First-principles data

HSE06 predicts that Vac_Pt^{0} (next to 1 Pt and 7 Sn) in Sn4Pt3 (R-3m, no. 166) (28-atom supercell, Sn-rich conditions) (remark: doubtful: it includes the strain energy of another functional's geometry) has a formation energy of 0.76 eV.
rSCAN predicts that SnNaF2Br (P21/m, no. 11) (remark: doubtful: it includes the strain energy of another functional's geometry) has a formation energy of -2.21 eV per atom.
PET-OMat-S (machine-learned potential) predicts that Vac_In^{0} in InAu2Er (Fm-3m, no. 225) (32-atom supercell, elemental reference states) has a formation energy of 1.33 eV.
PET-MAD-S 1.6 (machine-learned potential) predicts that Ti4Hf3C7 (R-3m, no. 166) has an elastic constant C44 of 182.5 GPa and a Poisson's ratio (Hill average) of 0.189.
PBEsol gives a (101) slab of WVSi4 (P4/mmm, no. 123) (thickness t = 8.8 Å) a surface energy of 2.52 J/m².
HSE06+D3(BJ) predicts that Bi2Sb4SeTe8 (C2/m) has an electron effective mass of 0.11 electron masses.
PBEsol predicts that Sn_Zn in Al3ZnSc2 (P63/mmc, no. 194) (on 1 of 6 sublattice sites) has a substitution energy of 0.19 eV.
r2SCAN gives a (001) slab of Ni8Co4Fe (C2/m, no. 12) (thickness t = 10.1 Å) a density of states within about 0.2 eV of the Fermi level of 0.882 states/eV per atom, a spin polarisation near the Fermi level of -65.04 % and a largest spin moment on one atom of 3.044 μB.